| compound | case | functional | remark | closest Sb–Se contact around 6-coordinate Sb [angstrom] | d$_{max}$(Sb–Se) for 6-coordinated Sb [angstrom] | Cu–Se interatomic distance around Cu with 3 nearest neighbours [angstrom] |
|---|---|---|---|---|---|---|
| single CuInP$_2$S$_6$-type layer of CuSbP$_2$Se$_6$ | polarization up, relaxed from polar initial positions | r²SCAN+rVV10 | not checked against measurements; another form is lower than the polar one | 2.83 | 2.96 | 2.35 |